Calculated properties

When quadruple perovskite PrCu3Ru4O12 is calculated with r²SCAN, the volume is 10.4 Å³/atom. We ran r²SCAN+rVV10 on MgAl2Te4 (I-4) and found that its bulk over shear modulus is 1.86, its longitudinal sound speed is 3.55 km/s, its transverse sound speed is 1.99 km/s, its mean sound speed is 2.21 km/s, its Debye temperature is 207 K and its minimum lattice thermal conductivity is 0.41 W/(m K). We ran r²SCAN on Ba2PdZn5 (Cmcm) and found that its interband ε2 (0.5 eV) is 92, its interband ε2 (0.75 eV) is 63, its interband ε2 (1 eV) is 46, its interband ε2 (1.25 eV) is 38, its interband ε2 (1.5 eV) is 26 and its interband ε2 (2 eV) is 17. We ran r²SCAN+rVV10 on C15H20N2O3 (Cc) and found that its electron density of states mass is 12 m_e, its effective density of conduction states at 300 K is 1e+21 per cm³, its distance to the next conduction band is 0.00 eV, its hole mass is 26 m_e, its hole density of states mass is 13 m_e and its effective density of valence states at 300 K is 1.2e+21 per cm³.